Computed values

Mo(110) (clean surface), reaction Ru(tmm)(CO)3 → C7H5O3Ru* + H* (by C-H scission; Ru(tmm)(CO)3 = tricarbonyl(trimethylenemethane)ruthenium) at a full inhibitor layer of (dimethylamino)trimethylsilane (bound by SiMe3(NMe2) → SiC5H14N* + ½ H2; 2.0 per nm²), A = 1.54 nm², P = 10 Pa by transition-state theory on optB88-vdW//r²SCAN+rVV10 (remark: not checked against measurements; from a constrained structure, not a true saddle; its electronic state is in doubt; the top may be a constrained point on the way into the layer; with estimated vibrations) → log10 of the site-normalized net reaction rate in s⁻¹ at 150 °C, with competing channels neglected -5.5, log10 of the site-normalized net reaction rate in s⁻¹ at 250 °C, with competing channels neglected -4.8, log10 of the site-normalized net reaction rate in s⁻¹ at 350 °C, with competing channels neglected -4.2
gas-phase addition TS for OsO4 + HCl → OsO3(OH)Cl, reaction path with 2S+1 = 1 by ωB97X-D3(BJ) → imag. freq. (abs. value) 1053 cm^-1, Hirshfeld charge of the first reactant fragment 0.13 e
otherwise H-covered Si(110), reaction SiH3* + H* → SiH2* + H2(g) (elimination from an adsorbed fragment; the group's H leaves with the other site's H) at two bonded surface atoms (Si-SiH3 and Si-H), 1.25 nm² cell by transition-state theory on rev-vdW-DF2//r²SCAN+rVV10 (remark: not checked against measurements) → common logarithm of the reaction rate constant over the barrier (s⁻¹) at T = 400 °C -4.7, common logarithm of the reaction rate constant over the barrier (s⁻¹) at T = 600 °C -0.7, common logarithm of the reaction rate constant over the barrier (s⁻¹) at T = 800 °C 1.8, common logarithm of the reaction rate constant over the barrier (s⁻¹) at T = 1000 °C 3.6
CCHC(C)CHCCHC* fragmentation step giving CCHC(C)CHC* + CHC* on an Ru(10-11) slab by harmonic transition-state theory on rev-vdW-DF2 (remark: this method missed its lab check on barriers) → log10 of the rate constant of the forward reaction in s⁻¹ at 200 °C 4.0, log10 of the rate constant of the forward reaction in s⁻¹ at 300 °C 5.7, log10 of the rate constant of the forward reaction in s⁻¹ at 400 °C 6.9, log10 of the backward rate constant in site⁻¹ s⁻¹ at 300 °C and unit coverages 3.2
amorphous SiO2 surface bearing 4.1 OH per square nanometre, etch step (*O)2SiF(OH) + HF(g) + H2O(g) → (*O)SiF2(OH) + *OH + H2O(g) (HF breaking the Si-O back bond, with H2O as the proton's relay), one Si at the site coordinated before the step to F at 1.59 Å and O at 1.59, 1.61 and 1.63 Å, 1.45 nm² simulation cell by r²SCAN+rVV10 (remark: not checked against measurements; a better way to the gas may need less; one patch of a glass that a learned potential made; one site of one small amorphous model; the reference surface relaxed to a lower form; the surface is metastable, as it has a lower form) → product desorption energy 0.72 eV
amorphous Al2O3 with 7.2 F per nm², surface Al atom (bonded to 2 F and 2 O, and to O of the adsorbate; 1.2 Å below the adsorbate-free surface's top heavy atom) beside adsorbed atomic O, coverage 0.90 per nm² by PBEsol ΔSCF on r²SCAN+rVV10 geometries (remark: its lab check passed, but had no case like this; one small patch, and a learned potential made the glass; the surface is metastable, as it has a lower form; a bond of the surface opens) → Al 2p3/2 binding energy shift relative to the substrate peak -0.63 eV
free-standing slab model of the (011) surface of polar orthorhombic Pmn2_1 HfO2 containing 2 cation layers, indexed with a = 3.4 Å, b = 5.1 Å, c = 3.8 Å, no adsorbates, positive and negative faces defined by the polarization of the unrelaxed slab by one-shot HSE06 on r²SCAN+rVV10 orbitals and geometries (remark: not checked against measurements) → ΔE_bulk of the parent phase relative to the m-phase (P21/c) 136.2 meV per cation
tetragonal TiAl (P4/mmm, #123), B bound to the Al vacancy, boron with 8 Ti and 4 Al in its coordination shell by DFT (r2SCAN) (remark: run without spin, though r2SCAN would give the crystal moments) → minimum B-Ti distance 2.72 Å, minimum B-Al distance 2.82 Å, distance from B to the nearest ideal Al lattice site (vacant) 0.00 Å